DFT results

rev-vdW-DF2 run on AgAuNb₄Br₄F₂₄ (P-1, triclinic) finished: density = 4.02 g/cm³, energy above competing phases = 6 meV/atom